Computed values

gas-phase abstraction Rh(EtCp)(CO)2 + F → Rh(cyclo[C(CH2CH2)CHCHCHCH])(CO)2 + HF by ωB97X-D3(BJ) → S(products) − S(reactants) at 298 K and 1 bar 24.8 J/(mol K), zero-point energy correction to the reaction enthalpy -15.6 kJ/mol
gas-phase protolysis Ir(cod)Cp + HCl → Ir(cod)Cl + CpH, cod: 1,5-cyclooctadiene by ωB97X-D3(BJ) → S(products) − S(reactants) at 298 K and 1 bar 45.4 J/(mol K), zero-point energy correction to the reaction enthalpy 7.1 kJ/mol
metathesis reaction Sc(C2H5)Br2 + Zn(C2H5)2 → Sc(C2H5)2Br + Zn(C2H5)Br in the gas phase by ωB97X-D3(BJ) → S(products) − S(reactants) at 298 K and 1 bar -4.7 J/(mol K), zero-point energy correction to the reaction enthalpy -3.6 kJ/mol
the gas-phase ligand exchange ReF6 + SiH2Cl2 → ReHF5 + SiHCl2F by ωB97X-D3(BJ) → S(products) − S(reactants) at 298 K and 1 bar 26.9 J/(mol K), zero-point energy correction to the reaction enthalpy 3.6 kJ/mol
homogeneous gas reaction Al(C2H5)3 + Br → Al(CH3CH)(C2H5)2 + HBr (abstraction by Br) by ωB97X-D3(BJ) → S(products) − S(reactants) at 298 K and 1 bar 33.6 J/(mol K), zero-point energy correction to the reaction enthalpy -16.7 kJ/mol
homogeneous gas reaction Al(CH3)2Cl + F → Al(CH2)(CH3)Cl + HF (abstraction by F) by ωB97X-D3(BJ) → S(products) − S(reactants) at 298 K and 1 bar 14.5 J/(mol K), zero-point energy correction to the reaction enthalpy -8.1 kJ/mol
the gas-phase ligand exchange RhF6 + AlI3 → RhF5I + AlFI2 by ωB97X-D3(BJ) (remark: spin-contaminated; a ground state's spin is unsure) → S(products) − S(reactants) at 298 K and 1 bar 32.0 J/(mol K), zero-point energy correction to the reaction enthalpy -2.8 kJ/mol
gas-phase ligand exchange Ti(N(CH3)2)2Cl2 + Si2H6 → TiH(N(CH3)2)2Cl + SiH3SiH2Cl by ωB97X-D3(BJ) → S(products) − S(reactants) at 298 K and 1 bar 17.6 J/(mol K), zero-point energy correction to the reaction enthalpy -1.7 kJ/mol
gas-phase abstraction Cu(N,N'-diisopropylacetamidinate) + OH → Cu(CH3CH(CH3)NC(CH2)NCH(CH3)CH3) + H2O, iPr-amd: N,N'-diisopropylacetamidinate by ωB97X-D3(BJ) → S(products) − S(reactants) at 298 K and 1 bar 5.6 J/(mol K)
gas-phase ligand exchange Hf(N(CH3)2)3Cp + AlCl3 → Hf(N(CH3)2)3Cl + AlCpCl2 by ωB97X-D3(BJ) → S(products) − S(reactants) at 298 K and 1 bar 28.0 J/(mol K), zero-point energy correction to the reaction enthalpy -0.4 kJ/mol
the gas-phase reaction HfCpCl3 + SiF(OSiH3)3 → HfCpCl2F + SiCl(OSiH3)3, second reactant: a molecular model of a fluoride; surface modeled: silica by ωB97X-D3(BJ) → S(products) − S(reactants) at 298 K and 1 bar 6.7 J/(mol K)
metathesis reaction GeCl4 + SiF4 → GeCl3F + SiClF3 in the gas phase by ωB97X-D3(BJ) → S(products) − S(reactants) at 298 K and 1 bar 24.6 J/(mol K), zero-point energy correction to the reaction enthalpy -0.9 kJ/mol